{"formula": "In3P2", "sg": "#166", "xc": "r2SCAN+rVV10", "magnetic moment [μB per atom]": 0.0}
{"formula": "K4LiInSn3", "sg": "Cc", "xc": "r2SCAN", "magnetic moment [μB per atom]": 0.0}
{"formula": "VN", "sg": "#139", "xc": "r2SCAN", "magnetic moment [μB per atom]": 0.0}
{"formula": "Nb4MnC4", "sg": "I4/m", "xc": "r2SCAN", "magnetic moment [μB per atom]": 0.0}
{"formula": "TaSr4P", "sg": "#216", "xc": "r2SCAN", "magnetic moment [μB per atom]": 0.1}
{"formula": "CuLaSiTe4", "sg": "#125", "xc": "HSE06+D3", "magnetic moment [μB per atom]": 0.0}
{"formula": "NiPd6Te", "sg": "Fm-3m", "xc": "PBEsol", "remark": "the magnetic order is undecided", "magnetic moment [μB per atom]": 0.1}
{"formula": "Al3Pt2Si", "sg": "#51", "xc": "r2SCAN", "magnetic moment [μB per atom]": 0.0}
{"formula": "FeAgRbF6", "sg": "#119", "xc": "HSE06", "magnetic moment [μB per atom]": 0.0}
{"formula": "Hf2CaSrO6", "sg": "#31", "xc": "r2SCAN", "magnetic moment [μB per atom]": 0.0}
{"formula": "TiGd3O6", "sg": "#1", "xc": "r2SCAN+U", "remark": "the magnetic order is undecided", "magnetic moment [μB per atom]": 0.7}
{"formula": "SnCoNiS4", "sg": "#156", "xc": "r2SCAN+rVV10", "magnetic moment [μB per atom]": 0.0}
{"formula": "IrSr3O5", "sg": "#15", "xc": "r2SCAN", "remark": "the magnetic order is undecided", "magnetic moment [μB per atom]": 0.0}
{"formula": "HfCaO", "sg": "#156", "xc": "r2SCAN", "remark": "the magnetic order is undecided", "magnetic moment [μB per atom]": 0.0}
{"formula": "RuBiO5", "sg": "#4", "xc": "r2SCAN+rVV10", "magnetic moment [μB per atom]": 0.0}
{"formula": "Ag4S3O11", "sg": "#1", "xc": "r2SCAN+rVV10", "magnetic moment [μB per atom]": 0.0}